Q: What does HSE12s give for the (100) facet of orthorhombic La5IrGa2 in Pbam (7.9 Å thick layer)?
A: The electron work function is 2.50 eV.

Task: estimate the LDA result for the (100) surface of WVO4 in P-421m (9.4 Å film).
Answer: electron work function 5.53 eV